First-principles data

## RaBr2 (Pnma)
PBE results
volumetric mass density: 5.63 g cm⁻³
cohesive energy: 3.56 eV/atom
expt.: density = 5.79 g/cm³

## IrHS$_{2}$ (Pnnm, orthorhombic)
r2SCAN results
volumetric mass density: 7.93 g cm⁻³
energy above the lowest-energy combination of other phases: 23 meV/atom
cohesive energy: 4.21 eV/atom

## PbNiBr$_{6}$ (P4$_{2}$/m, tetragonal)
r²SCAN+rVV10 results
volumetric mass density: 5.42 g cm⁻³
energy above the lowest-energy combination of other phases: 92 meV/atom
cohesive energy: 2.68 eV/atom

## Tl$_{5}$BiO$_{4}$ (P1, triclinic)
r2SCAN results
volumetric mass density: 8.55 g cm⁻³
energy above the lowest-energy combination of other phases: 51 meV/atom
cohesive energy: 3.17 eV/atom

## Ac$_{2}$CrH$_{6}$ (Fm$\bar{3}$m, cubic)
r2SCAN results
volumetric mass density: 7.48 g cm⁻³
energy above the lowest-energy combination of other phases: 154 meV/atom
cohesive energy: 3.17 eV/atom

## Li$_{3}$Co$_{2}$RuO$_{6}$ (C2, monoclinic)
r²SCAN+U results
volumetric mass density: 5.12 g cm⁻³
energy above the lowest-energy combination of other phases: 5 meV/atom

## PaRh2Ga (Fm-3m, no. 225)
r2SCAN results
volumetric mass density: 11.95 g cm⁻³
cohesive energy: 5.71 eV/atom
electronic DOS g(E$_{F}$): 1.09 per eV per atom

## NH$_{4}$PCl$_{4}$ (C2/m, monoclinic)
r²SCAN+D4 results
volumetric mass density: 1.72 g cm⁻³
energy above the lowest-energy combination of other phases: 57 meV/atom

## Li$_{5}$Pd$_{6}$Pb$_{6}$ (R$\bar{3}$, rhombohedral)
r2SCAN results
volumetric mass density: 9.75 g cm⁻³
cohesive energy: 3.29 eV/atom
electronic DOS g(E$_{F}$): 0.31 per eV per atom

## BaAu2Be2 (I4/mmm)
PBE results
volumetric mass density: 8.74 g cm⁻³
energy above the lowest-energy combination of other phases: 167 meV/atom
cohesive energy: 3.38 eV/atom
electronic DOS g(E$_{F}$): 0.41 per eV per atom

## WMoO6 (R3m)
r2SCAN results
volumetric mass density: 5.54 g cm⁻³
cohesive energy: 6.00 eV/atom

## ordered In$_{0.5}$Ga$_{0.5}$I (Pmma, orthorhombic)
rev-vdW-DF2 results
volumetric mass density: 5.24 g cm⁻³
energy above the lowest-energy combination of other phases: 5 meV/atom